Simulation summary

[r2SCAN+rVV10] Cs6BaBr8 [R-3]: atomic volume = 44.5 Å^3/atom
[optB86b-vdW] LaBiO2I2 [P4mm, no. 99]: net spin moment = 0.00 Bohr magnetons per atom
[r2SCAN+rVV10] YAu3(NO2)4(NO3)16(1-10) surface [P-1, no. 2]: surface formation energy = 0.25 J/m^2
[DFT-r2SCAN] ScAsO3 [P21/m]: net spin moment = 0.00 Bohr magnetons per atom